{"formula": "Ti5AlC2", "sg": "P-6m2, #187", "xc": "HSE12s", "computed band gap [eV]": 0.00}
{"formula": "ordered In0.5Al0.5Se", "sg": "C2/c, #15", "xc": "DFT (LDA)", "computed band gap [eV]": 0.00}
{"formula": "Na2GeBr4", "sg": "Cmmm, #65", "xc": "HISS+SOC", "computed band gap [eV]": 3.91}
{"formula": "VNi5", "sg": "F-43m, #216", "case": "with the lattice vectors of ZrNi5", "xc": "DFT-r2SCAN", "computed band gap [eV]": 0.00}